According to r2SCAN, BaGa3Al [I-4m2] has a cell volume per atom of 22 Å³ per atom.
At the r2SCAN level, Li2LaMg [Cmcm] shows a formation enthalpy of 0.0 eV per atom.
At the optB86b-vdW level, ZrTe3 [P21/m] shows a mass per unit volume of 6.77 g/cc, an energy relative to competing phases of -29 meV atom⁻¹ and a density of states at the Fermi level of 0.31 per eV per atom. Measurements on ZrTe3 (P21/m) find a density of 6970 kg/m³.
At the PBEsol level, LaIr2Si2 [I4/mmm] (wavelength: 633, thickness: 10) shows a minimum ħω_p over polarizations of 3.31 eV, a reflectance R at λ = 633 nm of 45 %, a −ε′/ε″ (633 nm) of 0.00, a lightness in CIE L*a*b* colour space of 73, a colour coordinate a* of -2 and a CIE b* of 2.